DFT results

At the r²SCAN with HSE06 band edges level, W$_{\mathrm{Nb}}$ in 1:2 ordered perovskite Ba$_{3}$MgNb$_{2}$O$_{9}$ (remark: further charges may be stable) shows a FWHM at 300 K of the luminescence from hole capture by a centre of charge 0 of 0.65 eV.

According to r²SCAN with HSE06 band edges, W$_{\mathrm{Zn}}$ in double perovskite Sr$_{2}$ZnWO$_{6}$ [P2$_{1}$/c] (remark: further charges may be stable; The perfect crystal gains by a distortion that a defect or a carrier set off in another calculation, so it is probably unstable at 0 K, and these numbers are for the undistorted form) has a FWHM at 300 K of the luminescence from hole capture by a centre of charge +1 of 0.53 eV.

At the r²SCAN with HSE06 band edges level, Nb$_{\mathrm{Zr}}$ in Zr(PO$_{4}$)F [C2/c] shows a FWHM at 300 K of the luminescence from hole capture by a centre of charge 0 of 0.81 eV.

At the r²SCAN with HSE06 band edges level, antisite vanadium on the La sublattice in monoclinic LaVO$_{4}$ shows a FWHM at 300 K of the luminescence from hole capture by a centre of charge 0 of 0.67 eV.

According to r²SCAN with HSE06 band edges, a vanadium-on-Zn substitution in double perovskite La$_{2}$ZnTiO$_{6}$ (remark: further charges may be stable) has an emission FWHM at 300 K for electron capture in charge state +3 of 0.60 eV.

According to r²SCAN with HSE06 band edges, W$_{\mathrm{Zr}}$ in orthorhombic Zr$_{2}$WO$_{4}$(PO$_{4}$)$_{2}$ has a FWHM at 300 K of the luminescence from hole capture by a centre of charge +1 of 0.76 eV.

According to r²SCAN with HSE06 band edges, Re$_{\mathrm{Ta}}$ in B-Ta$_{2}$O$_{5}$ [C2/c] has a FWHM at 300 K of the luminescence from hole capture by a centre of charge +1 of 0.66 eV.

According to r²SCAN with HSE06 band edges, Nb$_{\mathrm{Hf}}$ in calcium hafnium oxide Ca$_{2}$Hf$_{7}$O$_{16}$ [R-3] (at (0, 0, 0), Wyckoff 3a) (remark: further charges may be stable) has a FWHM at 300 K of the luminescence from hole capture by a centre of charge 0 of 0.71 eV.

At the r²SCAN with HSE06 band edges level, interstitial Ge in BaGe4O9 [P321] shows a FWHM at 300 K of the luminescence from hole capture by a centre of charge +3 of 0.83 eV.

According to r²SCAN with HSE06 band edges, O$_{\mathrm{i}}$ in NaCa$_{2}$Si$_{3}$O$_{8}$(OH) [P-1] has an emission FWHM at 300 K for electron capture in charge state -1 of 1.14 eV.

At the r²SCAN with HSE06 band edges level, N$_{\mathrm{O}}$ in indium oxide In$_{2}$O$_{3}$ [Pbcn] (8d site (0.15, 0.39, 0.4)) shows a FWHM at 300 K of the luminescence from hole capture by a centre of charge -1 of 0.53 eV.

At the r²SCAN with HSE06 band edges level, W$_{\mathrm{Ta}}$ in barium cadmium tantalum oxide Ba$_{3}$CdTa$_{2}$O$_{9}$ [P-3m1] (remark: further charges may be stable) shows a FWHM at 300 K of the luminescence from hole capture by a centre of charge 0 of 0.67 eV.

At the r²SCAN with HSE06 band edges level, Zn$_{\mathrm{i}}$ in zinc beryllium selenide Zn$_{3}$BeSe$_{4}$ [P-43m] shows a FWHM at 300 K of the luminescence from hole capture by a centre of charge 0 of 0.41 eV.

At the r²SCAN with HSE06 band edges level, V on Te's site in BaTe4O9 [C2/c] (site 8f at 0.11 0.17 0.28) shows a FWHM at 300 K of the luminescence from hole capture by a centre of charge 0 of 0.73 eV.

At the r²SCAN with HSE06 band edges level, W$_{\mathrm{As}}$ in Ba$_{3}$(AsO$_{4}$)$_{2}$ [R-3m] shows a FWHM at 300 K of the luminescence from hole capture by a centre of charge 0 of 0.82 eV.

According to r²SCAN with HSE06 band edges, a vanadium-on-Hf substitution in barium hafnium oxide Ba$_{2}$Hf$_{3}$O$_{8}$ [C2/m] (4h position, fractional coordinates 0, 0.26, 0.5) has a FWHM at 300 K of the luminescence from hole capture by a centre of charge 0 of 0.74 eV.

At the r²SCAN with HSE06 band edges level, Nb$_{\mathrm{Zr}}$ in calcium yttrium zirconium oxide CaY$_{2}$ZrO$_{6}$ [R3] shows a FWHM at 300 K of the luminescence from hole capture by a centre of charge 0 of 0.71 eV.